Computed values

We ran PET-OMat-S (machine-learned potential) on AlCo$_3$W$_2$ (Cmmm, orthorhombic) (-3.6% biaxial strain parallel to (001), zero out-of-plane strain) (remark: without LO-TO splitting) and found that its maximum zone-center phonon frequency (no LO-TO splitting) is 481 cm^-1.